Simulation summary

compound & case & functional & remark & O 1s BE shift (initial state only) vs. mean O BE of the defect-free film [eV] & initial-state O 1s core-level binding energy shift relative to the same atom in the defect-free structure [eV] \\
\hline
amorphous In-Ga-Zn-O (In:Ga:Zn = 2:1:1) & O atom (bonded to 1 In, 1 Ga and 1 Zn; 2.45 Å from the defect) at an O vacancy holding two H (charge 0; as two H on metals; the missing O was bonded to 1 In, 1 Ga and 2 Zn; nearest metals In at 1.9 Å, Ga at 2.0 Å, Zn at 2.1 Å, Zn at 2.2 Å and Zn at 3.6 Å) & r²SCAN & not checked against measurements; a learned potential made the glass; with the core hole its sign may differ & -0.05 & 0.07 \\